Simulation summary

formula & functional & remark & thermochemical threshold at 0 K [eV] \\
\hline
gas-phase ion-pair formation e⁻ + ZrF4(NHMe2) → ZrF4⁻ + HNMe2⁺ + e⁻ & ωB97M-V//ωB97X-D3(BJ) & not checked against measurements & 8.78 \\
gas-phase dissociative electron attachment e⁻ + Ge(OMe) → Ge + OCH3⁻ & r2SCAN-D4//ωB97X-D3(BJ) & not checked against measurements; an atom's spin-orbit lowering may be too small & 2.21 \\
gas-phase dissociative electron attachment e⁻ + SiH2(NMe2) → SiH2⁻ + NMe2 & PBE0-D3(BJ)//ωB97X-D3(BJ) & not checked against measurements & 1.83 \\
Ru⁺ production in the gas phase through e⁻ + RuCl → Ru⁺ + Cl + 2e⁻ & CCSD(T)//ωB97X-D3(BJ) & not checked against measurements; an atom's spin-orbit lowering may be too small & 10.85 \\